Q: What does hybrid DFT (HSE06) give for a W dopant on a Hf site (W_Hf) in orthorhombic HfO2 in Pca21, orthorhombic (charge -1, spin 3/2, about C1 symmetry, nucleus: Hf with 7 O at 2.05 to 2.22 Å, 3.4 Å from the atom with the most spin) (remark: hardly checked against measurements for such a metal; the electron may be partly the host's own; the isotropic part lacks core polarization)?
A: The Hf-177 isotropic HFCC is 8.91 MHz and the ¹⁷⁷Hf anisotropic hyperfine parameter b (A∥ = a + 2b) is -0.22 MHz.